DFT results

DFT (LDA) run on GaAsO3 (space group #160) finished: lowest q = 0 optical phonon frequency ν_opt (minus sign if imaginary) = 196.4 1/cm, average high-frequency dielectric constant = 4.210, long-wavelength refractive index n_∞ averaged over polarisation directions = 2.052, linear birefringence (e-ray index minus o-ray index) = -0.065
DD-RSH-CAM run on C3H4I2O2 (space group P21/c), at 1 GPa finished: calculated lowest direct bandgap = 5.299 eV